Computed values

Task: estimate the HSE06 result for a (11-20)-oriented surface of Ni5Ba6O15 [R32, No. 155] (terminated by 3 Ba, with 3 O beneath, from the bulk band edges).
Answer: ionization energy 4.27 eV

Task: estimate the HSE06 result for a (131)-oriented surface of Bi2TeO6 [Cmce, No. 64] (terminated by 2 O, with 3 O beneath, from the bulk band edges).
Answer: ionization energy 7.47 eV